Compound & Case & Method & Remark & Lowest segregation energy, referenced to an interstitial site in bulk W (negative values favour segregation) [eV] \\
\hline
H at the Σ9 (221)[1-10] symmetric tilt grain boundary in bcc W & one solute atom per 0.90 nm² & r2SCAN & this method missed its lab check & -0.96 \\